Calculated properties

crystal & case & functional & remark & result \\
\hline
isolated MgO(100) slab of 7 cation planes built from the B1 (Fm-3m) phase & 3x3 cell, bare film, Zn-doped at 1 Mg sites, cell area 79 Å², dopants in the central layers & r²SCAN+rVV10 & not checked against measurements & solution energy (taking up wurtzite ZnO and giving off rock-salt MgO) 0.131 eV per Zn; magnitude of the doping-induced change in the vacuum-level step 0.00 eV \\
a free-standing (-111) film of 6 cation layers cut from monoclinic (P21/c) ZrO2 & bare, doped with 1 Zn for Zr and 1 O vacancy per 44 Å² cell, dopants in the outermost cation layer & r²SCAN on r²SCAN+rVV10 geometries & not checked against measurements & solution energy, taking up wurtzite ZnO and giving off monoclinic ZrO₂ 0.411 eV per Zn; E_vac offset change vs. undoped film (dopant-side face − far face) 0.08 eV \\